## Fe-Sn compound Fe13Sn3 [Pm-3m, No. 221], constrained to the Fe13Ge3 lattice
DFT (PBEsol) results
mean distance to the nearest neighbour: 2.381 Å
mean distance from the Sn site to its 8 nearest neighbours: 2.479 Å

## BaSr2Sn3O9 (barium strontium tin oxide) [P4/mmm, No. 123], uniaxial [110] strain of +2.4%, laterally clamped
r2SCAN meta-GGA results
mean distance to the nearest neighbour: 2.220 Å
shortest distance from Sr to its first shell of neighbours: 2.882 Å
longest distance from Sr to its first shell of neighbours: 2.961 Å

## SrPbTi2O6 (strontium lead titanium oxide) [Imm2, No. 44], constrained to the BaSrTi2O6 lattice
DFT (PBEsol) results
mean distance to the nearest neighbour: 2.020 Å
mean distance from the Pb site to its 12 nearest neighbours: 2.804 Å

## ordered SrHf0.5Ti0.5O3 [Fm-3m, No. 225], +2.4% biaxial (111) strain at constant perpendicular cell length
DFT (PBE) results
mean distance to the nearest neighbour: 2.184 Å
shortest distance from O to its first shell of neighbours: 2.005 Å
longest distance from O to its first shell of neighbours: 2.098 Å

## ordered Sc0.25In0.25Al0.5N [P2/m, No. 10], applied [001]–[010] shear of +2.4%
DFT (PBEsol) results
mean distance to the nearest neighbour: 2.103 Å
shortest distance from In to its first shell of neighbours: 2.246 Å
longest distance from In to its first shell of neighbours: 2.285 Å

## WMo2S4Se2 [P3m1, No. 156], uniaxial [1-100] strain of +2.25%, laterally clamped
rev-vdW-DF2 results
mean distance to the nearest neighbour: 2.446 Å
shortest distance from W to its first shell of neighbours: 2.421 Å
longest distance from W to its first shell of neighbours: 2.554 Å

## V2MnCoBi2 [R3m], on the lattice of V2MnCoSb2
DFT (PBE) results
mean distance to the nearest neighbour: 2.473 Å
mean distance from the Bi site to its 4 nearest neighbours: 2.520 Å

## Zr2SiN4 [Cc, No. 9], constrained to the Ge2SiN4 lattice
DFT (PBE) results
mean distance to the nearest neighbour: 1.948 Å
mean distance from the Zr site to its 4 nearest neighbours: 2.196 Å

## NbWMo2S8 (niobium tungsten molybdenum sulfide) [P3m1, No. 156], uniaxial [1-100] strain of +1.5%, laterally clamped
PBE+D3(BJ) results
mean distance to the nearest neighbour: 2.419 Å
shortest distance from Nb to its first shell of neighbours: 2.444 Å
longest distance from Nb to its first shell of neighbours: 2.452 Å

## ordered Ge0.5Sn0.5C [R3m, No. 160], uniaxial [0001] strain of +2.4%, laterally clamped
DFT (PBE) results
mean distance to the nearest neighbour: 1.849 Å
shortest distance from Ge to its first shell of neighbours: 2.108 Å
longest distance from Ge to its first shell of neighbours: 2.108 Å

## Fe2AsCl, atomically thin sheet, uniaxially strained by +1.6% along a shortest lattice vector
DFT (PBEsol) results
mean distance to the nearest neighbour: 2.401 Å
height between the outermost atoms: 3.415 Å
shortest distance from Fe to its first shell of neighbours: 2.399 Å
longest distance from Fe to its first shell of neighbours: 2.414 Å
transverse strain in the plane: -1.704 %

## LaBiAl2O6 (lanthanum bismuth aluminum oxide) [P-3m1, No. 164], constrained to the LaYAl2O6 lattice
DFT (PBEsol) results
mean distance to the nearest neighbour: 1.931 Å
mean distance from the Bi site to its 6 nearest neighbours: 2.322 Å

## SrCaTiFeO6 [F-43m, No. 216], constrained to the SrCaZrFeO6 lattice
DFT (PBE) results
mean distance to the nearest neighbour: 2.124 Å
mean distance from the Ti site to its 6 nearest neighbours: 1.991 Å

## MnGeO3 [R3c, No. 161], -3.6% biaxial (0001) strain at constant perpendicular cell length
DFT (PBE) results
mean distance to the nearest neighbour: 1.900 Å
shortest distance from O to its first shell of neighbours: 1.869 Å
longest distance from O to its first shell of neighbours: 2.281 Å

## Pt-Ni-Al compound PtNiAl2 [Pmn21, No. 31], uniaxial [010] strain of -4.5%, laterally clamped
DFT (PBE) results
mean distance to the nearest neighbour: 2.505 Å
shortest distance from Al to its first shell of neighbours: 2.469 Å
longest distance from Al to its first shell of neighbours: 2.824 Å

## Pd-Au-Sn compound Pd3Au3Sn2 [Pmm2, No. 25], -2.4% biaxial (001) strain at constant perpendicular cell length
r2SCAN meta-GGA results
mean distance to the nearest neighbour: 2.802 Å
shortest distance from Pd to its first shell of neighbours: 2.776 Å
longest distance from Pd to its first shell of neighbours: 2.948 Å

## CaCdAlSi2 [P3m1], on the lattice of SrCdAlSi2
DFT (PBE) results
mean distance to the nearest neighbour: 2.736 Å
mean distance from the Ca site to its 6 nearest neighbours: 3.179 Å

## Y-Ga compound YGa2 [P6/mmm, No. 191], constrained to the LaGa2 lattice
DFT (PBEsol) results
mean distance to the nearest neighbour: 2.755 Å
mean distance from the Y site to its 12 nearest neighbours: 3.305 Å

## Rb2PbCdCl6 (rubidium lead cadmium chloride) [P4/mmm, No. 123], constrained to the Cs2PbCdCl6 lattice
DFT (PBEsol) results
mean distance to the nearest neighbour: 2.843 Å
mean distance from the Rb site to its 12 nearest neighbours: 3.845 Å

## NaCl-type TlBr, constrained to the TlI lattice
DFT (PBEsol) results
mean distance to the nearest neighbour: 3.436 Å
mean distance from the Br site to its 6 nearest neighbours: 3.436 Å

## ordered LiGa0.5Al0.5O2 [C2/m, No. 12], +3% biaxial (010) strain at constant perpendicular cell length
DFT (PBEsol) results
mean distance to the nearest neighbour: 2.007 Å
shortest distance from Li to its first shell of neighbours: 2.145 Å
longest distance from Li to its first shell of neighbours: 2.272 Å

## ordered Ge0.125Si0.875 [R3m, No. 160], +2% biaxial (0001) strain at constant perpendicular cell length
DFT-LDA results
mean distance to the nearest neighbour: 2.367 Å
shortest distance from Ge to its first shell of neighbours: 2.402 Å
longest distance from Ge to its first shell of neighbours: 2.404 Å

## Zr4In2BO [P-3m1, No. 164], constrained to the Ti4In2BO lattice
DFT (PBEsol) results
mean distance to the nearest neighbour: 2.368 Å
mean distance from the Zr site to its 3 nearest neighbours: 2.203 Å

## ZnS (zinc sulfide) [P63mc, No. 186], applied [1-100]–[0001] shear of +2.25%
DFT (PBE) results
mean distance to the nearest neighbour: 2.352 Å
shortest distance from S to its first shell of neighbours: 2.350 Å
longest distance from S to its first shell of neighbours: 2.363 Å